| formula | symmetry | case | theory | remark | result |
|---|---|---|---|---|---|
| P21/c monoclinic phase of HfO2 with Sn dopants occupying 6.25% of cation sites | - | lattice-matched to the polar phase's (001) plane under 0% biaxial strain, own minimum-energy orientation, cation disorder from a single Hf30Sn2O64 SQS | LDA | not checked against measurements | energy relative to the polar o-phase (Pca2_1) film -38.9 meV per formula unit |
| Si–N bond rupture upon H3PO4 attack on the silicon nitride model compound Si(OH)3-NHSi(OH)3 in aqueous media | - | 3 additional explicit water molecules, 1 M etchant, associative pathway, not the lowest path found | r2SCAN-D4/SMD//B3LYP-D4 | this method missed its lab check; ωB97M-V's Si-N barriers are far below those from measured etch rates | Gibbs energy of activation at 25 °C taken as the largest increase from the reactants or any preceding minimum 25.7 kJ mol⁻¹ |
| a-In–Ga–Zn–O with cation ratio In:Ga:Zn = 3:2:1 | - | O atom (of a hydroxyl; neighbours Ga at 1.95 Å (which has 4 O), In at 2.20 Å (5 O), In at 2.35 Å (6 O); H at 0.990 Å; 0.99 Å from the defect) at interstitial H (charge +1; as a hydroxyl; nearest metals Ga at 2.4 Å, In at 2.5 Å, In at 2.8 Å, In at 2.9 Å and In at 3.0 Å) | LAK with a full core hole on r2SCAN geometries | such values missed their lab check; a learned potential made the glass | shift in the O K-edge absorption threshold with respect to the same atom without the defect 2.11 eV; shift in the center of gravity of the O K-edge absorption relative to the same atom without the defect 1.06 eV |
| free-standing fluorite (Fm-3m) CeO2(110) slab with 8 cation layers | - | NH3 uptake: 2 per 42 Å² per face | r2SCAN+rVV10 | not checked against measurements | average bond length of surface NH3 bonded to 1 metal atom 2.74 angstrom; mean QTAIM charge of surface NH3 with 1 nearest-neighbour cation 0.02 e; ⟨d_M–O⟩ for surface μ_3-O 2.32 angstrom; average Bader charge on surface O atoms bonded to 3 cations -1.17 e |
| aluminum arsenide | - | substitutional Be on the Al site next to an As-site vacancy, charge 0, C3v symmetry, local vibrational mode: the 2nd highest of 2, in a phonon gap | r²SCAN | its lab check passed, but had no case like this | mode frequency (harmonic) 289 cm-1; harmonic mode frequency ω (64-site supercell, Brillouin zone sampled at one point) 282 cm-1 |
| SiH3SiH2SiH2 adsorbed on Si-terminated C54-TiSi2(111) precovered with 4.4 CH3CH(CH3)O per nm² | - | 1.36 nm² cell | optB88-vdW//rev-vdW-DF2 | the same calculation in rev-vdW-DF2 missed its lab check on clean surfaces; the surface itself rearranges; the layer rearranges into a higher form than its reference, and a lower one may exist; the layer has a lower arrangement that the search missed; the search may have missed a lower arrangement of the layer | formation energy (reference species: SiH4(g), H2(g)) 0.51 eV; adsorption energy penalty vs. the clean surface (positive = weaker binding) 1.11 eV |
| heavily cadmium-doped InAlP2 (P-4m2) with 12.5% indium-site substitution (1.4×10²¹ cm⁻³) | - | ordered alloy, neutral dopants in a periodic supercell, undoped r2SCAN lattice parameters, without SOC | TASK on r2SCAN geometries | the same calculation in HSE06 missed its lab check | m*_opt (holes) 0.723 m₀; unscreened plasma frequency 1.61 eV |
| aqueous conversion of [VO(NH2OH)(H2O)4]²⁺ (distorted octahedral, doublet, ligand bound by 1 O on N, protonated at amine N) to [VO(NH2OH)(H2O)3]²⁺ (trigonal bipyramidal, doublet, ligand bound by 1 O on N, protonated at amine N) | - | balanced by liquid water; ligand, in any protonation state: hydroxylamine | PBE0-D3(BJ)/SMD//B3LYP-D4 with no outer waters | not checked against measurements | standard free energy change ΔG° at 25 °C 7.8 kJ mol⁻¹ |
| C diffusion along the (11-21)[1-100] symmetric tilt grain boundary in hcp Ru | - | - | GGA-PBEsol | the same calculation in r2SCAN missed its lab check | total activation energy for diffusion along [1-100] 1.23 eV; total activation energy for diffusion along [11-2-6] 1.23 eV; activation energy difference relative to bulk diffusion, along the easiest direction -0.35 eV; activation energy in the easiest direction minus the bulk value, plus the segregation energy -0.68 eV |
| reaction of HF with TaO(OH)2–OTaO(OH)2 (model compound for Ta2O5) that cleaves the Ta–O linkage in aqueous solution | - | pathway with the entering group first bound to the metal, at 1 M etchant with 3 more explicit waters | PBE0-D3(BJ)/SMD//B3LYP-D4 | this method missed its lab check; includes the metal's uptake of water; the metal may hold too few waters; forms with a further bridge, which can be much lower, were left out | G(reactant complex) − G(separated reactants) at 25 °C -56.0 kJ mol⁻¹; ΔG‡(TS1) vs. separated reactants (Ta–F formation, 25 °C) -32.2 kJ mol⁻¹; ΔG(separated reactants → TS2) at 25 °C (H transfer) -34.5 kJ mol⁻¹; ΔG(isolated reactants → TS3) at 25 °C with Ta-O bond breaking and H transfer in TS3 -44.2 kJ mol⁻¹ |
| β-Si3N4(0001) functionalized with NH2 at 6.0/nm² and NH at 6.0/nm² | - | band of the symmetric Si-N stretch of N bonded to Hf and two Si (mixed with the Si-N stretch of NH bonded to Hf and Si; one mode per cell) at the reacting site after the step N-H* + N-Hf(NH2)3* → (N)2Hf(NH2)2* + NH3 (earlier: HfCl4 binds at N-H and loses Cl as HCl, then NH3 replaces the grafted group's Cl with NH2, releasing HCl (three times)), supercell cross-section 1.5 nm² | rev-vdW-DF2 | such values missed their lab check in r2SCAN+rVV10; the product may have lower forms | harmonic normal-mode frequency 803 cm-1 |
| zirconium diboride | P6/mmm | diffusion of interstitial Pt | r²SCAN | not checked against measurements; a lower path may be missing | migration barrier within the (001) plane 4.44 eV; upper bound on the migration barrier for three-dimensional diffusion 4.46 eV; migration barrier for purely interstitial diffusion, without occupying a host lattice site 0.33 eV |
| zincblende silicon carbide | - | substitutional B on the C site next to substitutional P on the Si site, 3C polytype, charge +1, spin 1/2, about Cs symmetry, nucleus: B with 1 P at 1.86 Å and 3 Si at 1.95 to 2.02 Å, part of the defect and with the most spin | r2SCAN on HSE06 geometries | probably depends on the cell's size; in a test radical the isotropic part was over 25% off the all-electron value | isotropic ¹¹B hyperfine coupling constant 30.3 MHz; axial part b of the boron-11 hyperfine tensor (where A∥ = a + 2b) 19.8 MHz |
| the reaction Rh(MeCp)(chd)* → Rh(chd)* + (MeCp)* on Rh(111) precovered with 7.6 CO per nm² | - | 1.57 nm² cell, chd: 1,3-cyclohexadiene | r2SCAN+rVV10//rev-vdW-DF2 | the same calculation in rev-vdW-DF2 missed its lab check on clean surfaces' barriers; the saddle is mainly another motion than the bond's breaking; the slab's lower magnetic state isn't used | reaction barrier measured from the adsorbed reactant 0.32 eV |
| Ga DB backed by three As atoms near the In0.5Ga0.5As(110)/Al2O3 interface | - | 0.8 Å into the In0.5Ga0.5As from interface 2, the lower (110) face of In0.5Ga0.5As against Al2O3, total charge 0, reaction: Ga-H → H in one of that atom's back bonds | HSE06 + transition-state theory with a kT/h prefactor | one path at one site in one model; the bonds that change differ from those named; not checked against measurements | log10 of the zero-point-energy-corrected forward reaction frequency in Hz (s⁻¹) at 125 °C -5.9; log10 of the zero-point-energy-corrected forward reaction frequency in Hz (s⁻¹) at 400 °C 2.0; decadic logarithm of the ZPVE-corrected rate constant of the reverse reaction in s⁻¹ at 125 °C 7.5; decadic logarithm of the ZPVE-corrected rate constant of the reverse reaction in s⁻¹ at 400 °C 9.9 |
| a-In–Ga–Zn–O with cation ratio In:Ga:Zn = 4:1:1 | - | In atom (bonded to 5 O; to 6 O without the defect; 3.63 Å from the defect) at an O vacancy holding one H (charge +1; as H on metal; the missing O was bonded to 3 In; nearest metals In at 2.1 Å, In at 2.2 Å, In at 2.2 Å, In at 3.0 Å and In at 3.5 Å) | LAK on r2SCAN geometries | such values missed their lab check, which had only other elements; a learned potential made the glass; the sign means little, as η is near 1 | C_Q (e²qQ/h) of ¹¹⁵In -222 MHz |
| amorphous Al2SiO5 | - | reaction Al-O + HCl → Al-Cl + H-O of one molecule with one Al-O bond, at one 1.75 Å bond picked as typical, with the attacked Al bonded to 4 O, and the leaving O to 1 Si and 2 Al at angles of 116° and 150° to the bond | rev-vdW-DF2 on r2SCAN+rVV10 geometries | the same calculation in r2SCAN+rVV10 missed its lab check on reaction energies; a learned potential made the glass; other bonds change too; the search is unsure in glasses with a metal; the attacked bond doesn't fully break | reaction energy relative to the gas-phase molecule and the pristine glass (negative = exothermic) 2.17 eV |
| clean Al(111) | - | ordered monolayer of the phosphonic acid C11H26NO3P (R-PO(OH)2 → RPO3H* + ½ H2, R = 11-aminoundecyl), Γ = 4.84 molecules nm⁻², 1/cell | BEEF-vdW on rev-vdW-DF2 geometries | not checked against measurements | bare-surface work function Φ_0 4.32 eV |
| a-InZnO (In:Zn = 2:1) | - | In atom (with a share of the trapped electrons; neighbours O at 2.16, 2.17 and 2.19 Å; H at 1.91 Å; nearest metal In at 2.91 Å; 1.56 Å from the defect) at an O vacancy with one H 2.5 Å away (charge -1; as H on metal; the missing O was bonded to 4 In; the metals nearest to the vacant site are In at 1.6 Å, In at 1.9 Å, In at 2.4 Å, In at 2.6 Å and Zn at 3.6 Å) | HSE06 ΔSCF on r2SCAN geometries | not checked against measurements; a learned potential made the glass; it may ionize in a larger cell; metals trap two of the electrons, and in HSE06 such forms are almost never as stable as charge +1; without the cell's charged background, about 0.2 eV higher per unit of positive charge | In 3d chemical shift in binding energy, referenced to the average of all In sites in the defect-free film -0.44 eV |
| gaseous WF(OH) | - | name: fluoro(hydroxo)tungsten | binary-encounter-Bethe (BEB) theory on G0W0 levels//ωB97X-D3(BJ) | not checked against measurements; a ground state's spin is unsure | total ionisation cross section σ_ion for 8 eV electrons 0.144 Å²; total ionisation cross section σ_ion for 10 eV electrons 0.804 Å²; total ionisation cross section σ_ion for 12 eV electrons 1.61 Å²; total ionisation cross section σ_ion for 15 eV electrons 2.68 Å²; total ionisation cross section σ_ion for 20 eV electrons 4.52 Å²; total ionisation cross section σ_ion for 30 eV electrons 6.91 Å² |
| Mo(acac)2* + H* → Mo(acac)* + Hacac* on Mo(111) | - | Hacac: acetylacetone (enol), acac: acetylacetonate | rev-vdW-DF2 | this method missed its lab check; a much lower path may exist; only an estimate, as no saddle converged | activation energy relative to the separately adsorbed reactants 4.13 eV |
| reaction MoH2Cp2* + H* → MoH2(Cp)* + CpH* on Si-terminated Mo5Si3(110) | - | - | r2SCAN+rVV10//rev-vdW-DF2 | this method puts whole depositions too far uphill | surface reaction energy ΔE, each adsorbate in its own cell -1.92 eV |
| anatase-phase TiO2 with 2 Er substituted for Ti and 1 O atom removed in a cell of 8 formula units | - | lowest in energy of the arrangements tried, cell shape and volume relaxed, space group P1 | GGA-PBEsol | not checked against measurements; the anatase cell is probably only metastable | Ti-site ECoN 4.9; maximum Ti displacement from the ideal position 1.10 angstrom; maximum O displacement from the ideal position 1.19 angstrom |
| supported 6-atom Ni cluster on hydroxylated m-HfO2(-111) bearing 2.3 terminal and 2.3 bridging OH groups per square nanometre | - | minimum-energy configuration found, non-reacted with the surface | r2SCAN+rVV10 | this method missed its lab check; rests on an intact structure that is metastable against reacting with the surface | fragmentation energy into adsorbed clusters of 3 and 3 atoms 1.68 eV |